Computed values

Calculations on monoclinic P1 Ru1 S1 (space group P2_1/c) with DFT (r2SCAN) yield a shear modulus of 129 GPa, a Young's modulus of 315 GPa, a Poisson's ratio of 0.22, a crystal density of 6.04 g/cc, a bulk modulus −V(∂P/∂V) of 184 GPa and a universal elastic anisotropy (A_U) of 0.36. In the lab, it shows a density of 6.04 g/cm³ (arsenopyrite type, 298 K, X-ray density).

With DFT (r2SCAN), we obtain for CuAlTeO6 (space group P42nm) a shear modulus of 121 GPa, a Young's modulus of 305 GPa, a Poisson's ratio of 0.26, a crystal density of 5.83 g/cc, a bulk modulus −V(∂P/∂V) of 208 GPa and a universal elastic anisotropy (A_U) of 1.0.

With DFT (r2SCAN), we obtain for rhombohedral Co1 Cu1 Ni2 Sc4 (space group R-3m) a shear modulus of 54.3 GPa, a Young's modulus of 139 GPa, a Poisson's ratio of 0.28, a crystal density of 5.47 g/cc, a bulk modulus −V(∂P/∂V) of 104 GPa and a universal elastic anisotropy (A_U) of 0.00.

Calculations on TiNbSe4 (space group P2/m) with r²SCAN+rVV10 yield a shear modulus of 20.2 GPa, a Young's modulus of 51.7 GPa, a Poisson's ratio of 0.28, a crystal density of 5.58 g/cc, a bulk modulus −V(∂P/∂V) of 33.0 GPa and a universal elastic anisotropy (A_U) of 7.5.

With r²SCAN+rVV10, we obtain for monoclinic C6H9GdO9 (space group P2_1) a shear modulus of 15.4 GPa, a Young's modulus of 38.2 GPa, a Poisson's ratio of 0.24, a crystal density of 2.70 g/cc, a bulk modulus −V(∂P/∂V) of 24.3 GPa and a universal elastic anisotropy (A_U) of 1.9.

With r²SCAN+rVV10, we obtain for tetragonal Ca1 In1 La2 N1 (space group P4/mmm) a shear modulus of 46.3 GPa, a Young's modulus of 113 GPa, a Poisson's ratio of 0.22, a crystal density of 5.75 g/cc, a bulk modulus −V(∂P/∂V) of 67.0 GPa and a universal elastic anisotropy (A_U) of 0.05.

Calculations on hexagonal Al1 As3 Ni4 (space group P-6m2) with DFT (r2SCAN) yield a shear modulus of 51.1 GPa, a Young's modulus of 138 GPa, a Poisson's ratio of 0.35, a crystal density of 7.25 g/cc, a bulk modulus −V(∂P/∂V) of 149 GPa and a universal elastic anisotropy (A_U) of 0.62.

Calculations on tetragonal Mg1 Ru4 Sn3 (space group I4/mmm) with DFT (r2SCAN) yield a shear modulus of 101 GPa, a Young's modulus of 257 GPa, a Poisson's ratio of 0.27, a crystal density of 10.2 g/cc, a bulk modulus −V(∂P/∂V) of 184 GPa and a universal elastic anisotropy (A_U) of 0.00.

Calculations on PdVTe4 (space group Cm) with r²SCAN+rVV10 yield a shear modulus of 16.1 GPa, a Young's modulus of 42.0 GPa, a Poisson's ratio of 0.31, a crystal density of 7.20 g/cc, a bulk modulus −V(∂P/∂V) of 31.1 GPa and a universal elastic anisotropy (A_U) of 3.3.

Calculations on monoclinic Ag1 S2 Se1 Y4 (space group P2/m) with DFT (r2SCAN) yield a shear modulus of 36.2 GPa, a Young's modulus of 94.7 GPa, a Poisson's ratio of 0.31, a crystal density of 5.47 g/cc, a bulk modulus −V(∂P/∂V) of 81.7 GPa and a universal elastic anisotropy (A_U) of 2.1.

With r²SCAN+U, we obtain for trigonal Ba3 Mo1 Nb2 O9 (space group P-3m1) a shear modulus of 94.7 GPa, a Young's modulus of 240 GPa, a Poisson's ratio of 0.27, a crystal density of 6.68 g/cc, a bulk modulus −V(∂P/∂V) of 171 GPa and a universal elastic anisotropy (A_U) of 0.14.

Calculations on monoclinic Ag3 Sn1 Sr2 (space group Cm) with DFT (r2SCAN) yield a shear modulus of 19.4 GPa, a Young's modulus of 50.8 GPa, a Poisson's ratio of 0.31, a crystal density of 6.43 g/cc, a bulk modulus −V(∂P/∂V) of 43.8 GPa and a universal elastic anisotropy (A_U) of 0.54.

With DFT (r2SCAN), we obtain for HfZnGe (space group I4/mmm) a shear modulus of 60.0 GPa, a Young's modulus of 155 GPa, a Poisson's ratio of 0.29, a crystal density of 10.4 g/cc, a bulk modulus −V(∂P/∂V) of 123 GPa and a universal elastic anisotropy (A_U) of 1.1.

With DFT (r2SCAN), we obtain for tetragonal Al4 Pt3 Ru1 Y2 (space group P-4m2) a shear modulus of 40.8 GPa, a Young's modulus of 111 GPa, a Poisson's ratio of 0.37, a crystal density of 8.89 g/cc, a bulk modulus −V(∂P/∂V) of 138 GPa and a universal elastic anisotropy (A_U) of 0.12.

Calculations on KMo3Se3 (space group P63/m) with DFT (r2SCAN) yield a shear modulus of 20.4 GPa, a Young's modulus of 51.4 GPa, a Poisson's ratio of 0.26, a crystal density of 5.71 g/cc, a bulk modulus −V(∂P/∂V) of 26.5 GPa and a universal elastic anisotropy (A_U) of 5.0.

Calculations on orthorhombic Ga3 Ge2 Mn5 (space group Cmcm) with DFT (r2SCAN) yield a shear modulus of 50.7 GPa, a Young's modulus of 120 GPa, a Poisson's ratio of 0.18, a crystal density of 6.84 g/cc, a bulk modulus −V(∂P/∂V) of 61.7 GPa and a universal elastic anisotropy (A_U) of 0.31.